Co₂C (dicobalt carbide) in No. 58 by r2SCAN meta-GGA => relative change in cell parameter a (%) for a relative volume change of 1% 0.30, percent change in lattice parameter b per 1% change in volume 0.42, percentage lattice strain Δc/c at 1% volume dilatation 0.28
Sb₂Se₃ (diantimony triselenide) in No. 12, hole-type charge carriers by r2SCAN with spin–orbit coupling (remark: The undoped crystal's own electrons and holes change the coefficient by 10 μV/K or more up to 10¹⁸ per cm³ at 600 K and up to 10¹⁹ at 900 K, and the second set's often at heavier doping and lower temperature too. Those values, of which some even have their sign reversed, hang on the gap, and on giving electrons and holes the same relaxation time. r2SCAN usually makes a gap too narrow. HSE06 gives these bands a gap of 0.75 eV) => absolute Seebeck coefficient S(T = 300 K) at doping level N = 1e+18 cm⁻³ 490 μV K⁻¹, absolute Seebeck coefficient S(T = 300 K) at doping level N = 1e+19 cm⁻³ 300 μV K⁻¹, absolute Seebeck coefficient S(T = 300 K) at doping level N = 1e+20 cm⁻³ 152 μV K⁻¹, absolute Seebeck coefficient S(T = 300 K) at doping level N = 1e+21 cm⁻³ 66 μV K⁻¹
RbCeS₂ in No. 166 by r2SCAN+rVV10 => magnetic moment 0.2 μB per atom
A-site-ordered perovskite PrCu₃Fe₄O₁₂ by r2SCAN+U => square root of the per-axis mean-square displacement (MSD) of Pr at 298 K 0.063 Å, square root of the per-axis mean-square displacement (MSD) of Cu at 298 K 0.059 Å, square root of the per-axis mean-square displacement (MSD) of Fe at 298 K 0.061 Å, square root of the per-axis mean-square displacement (MSD) of O at 298 K 0.070 Å
CdZn₄Se₄S in No. 44, hole-type charge carriers by r2SCAN with spin–orbit coupling => absolute Seebeck coefficient S(T = 300 K) at doping level N = 1e+18 cm⁻³ 500 μV K⁻¹, absolute Seebeck coefficient S(T = 300 K) at doping level N = 1e+19 cm⁻³ 308 μV K⁻¹, absolute Seebeck coefficient S(T = 300 K) at doping level N = 1e+20 cm⁻³ 141 μV K⁻¹, absolute Seebeck coefficient S(T = 300 K) at doping level N = 1e+21 cm⁻³ 48 μV K⁻¹
BaGe(BO3)2 in R-3, at 300 K by r2SCAN meta-GGA => heat-carrier mean free path (median) 37 nm, median group velocity of heat-carrying phonons 3.1 km s⁻¹, median τ of heat-carrying phonons 14 ps
ZnCoF6 in R-3 by r2SCAN+U => square root of the per-axis mean-square displacement (MSD) of Zn at 0 K 0.043 Å, square root of the per-axis mean-square displacement (MSD) of Co at 0 K 0.037 Å, square root of the per-axis mean-square displacement (MSD) of F at 0 K 0.062 Å
CaTiTeO₆ in No. 163, at 600 K by r2SCAN meta-GGA => frequency below which phonons contribute 50% of κL in 100 nm grains 81 cm-1, frequency below which phonons contribute 90% of κL in 100 nm grains 235 cm-1